First-principles data

Si: silicon with 1 As and 1 B added, and 1 Si removed, in charge state +1, structure 652f8d / PBEsol / E − E_initial -0.05 eV